Simulation summary

At the LAK on r²SCAN geometries level, the O atom (of those within 4 Å) whose 1s level changes most at an O vacancy holding one H (charge +1) in amorphous InGaZnO₄ (remark: such values missed their lab check; a learned potential made the glass; some sites aren't minima in HSE06; some sites include a lasting rearrangement of the glass) shows a size of the quadrupole coupling C_Q of ¹⁷O (mean over the 7 sites where it's bonded to 2 In, 1 Ga and 1 Zn) of 2.56 MHz, an absolute value of C_Q(¹⁷O), averaged over the 3 sites with 2 In + 2 Zn coordination of 1.80 MHz, an absolute value of C_Q(¹⁷O), averaged over the 4 sites with 3 In + 1 Zn coordination of 2.24 MHz, an absolute value of C_Q(¹⁷O), averaged over the 5 sites with 1 In + 2 Ga coordination of 5.44 MHz, a size of the quadrupole coupling C_Q of ¹⁷O (mean over the 3 sites where it's bonded to 1 In, 2 Ga and 1 Zn) of 2.64 MHz and a size of the quadrupole coupling C_Q of ¹⁷O (mean over the 4 sites where it's bonded to 1 In, 1 Ga and 1 Zn) of 4.55 MHz.